First-principles data

formula & symmetry & case & functional & specific surface energy [J/m2] \\
\hline
TiMnFe2Ni4Sb4 & P-42m & (110) surface & r2SCAN & 1.4 \\
VO[BO2F(OH)] & P-1 & (111) surface & r2SCAN+U+rVV10 & 0.2 \\